Simulation summary

- alpha-Ta$_{2}$C, (0001)-plane biaxial strain: -3.6%, cell clamped out of plane: PBEsol softest optical mode frequency at q = 0 (negative if unstable) 139.4 1/cm, 300 K lattice-scattering resistivity in the basal plane 12.55 μΩ·cm, c-axis electron-phonon resistivity at 300 K 12.00 μΩ·cm, electron-phonon coupling constant λ 0.169, electron mean free path at 300 K 20.52 nm; vs observed: unstrained Ta2C (P-3m1): resistivity 49 μΩ cm (293 K)